[r2SCAN meta-GGA] Bi1 Nb3 O9 (space group No. 11) (remark: has imaginary modes): ε_∞ = 6.30, refractive index n = 2.51, birefringence = 0.168, sub-bandgap reflectance = 0.185, α_e = 25.5 Å³ per formula unit, wavenumber of the highest-lying longitudinal polar phonon = 921 cm⁻¹